CoNi2Al in P4/mmm | PBEsol+SOC | magnetic moment: 0.44 Bohr magnetons per atom
Y6IrO12 in R-3, +4.5% strain along the [0001] axis, no transverse cell relaxation | r2SCAN | magnetic moment: 0.16 Bohr magnetons per atom
Cs4IrS4 in C2/m, +3% uniaxial strain along [100], other dimensions held | HLE17 (remark: not the ground state) | magnetic moment: 0.33 Bohr magnetons per atom
Mn5Ta in P-62m | PBEsol | magnetic moment: 0.54 Bohr magnetons per atom
L12 Fe3Pt in Pm-3m, +4.5% uniaxial strain along [110] | r2SCAN+SOC | magnetic moment: 2.32 Bohr magnetons per atom; vs lab value: unstrained Fe3Pt (Cu3Au type, Pm-3m): saturation moment per atom 2.24 μB (0 K, ordered state)
tricobalt nitride in P6322 | SCAN | magnetic moment: 0.89 Bohr magnetons per atom
Y2CoCrO6 in R-3, lattice parameters set to La2CoCrO6 values | PBEsol+U+SOC | magnetic moment: 0.30 Bohr magnetons per atom
NdCuIn3 in I4mm | PBEsol+SOC | magnetic moment: 0.69 Bohr magnetons per atom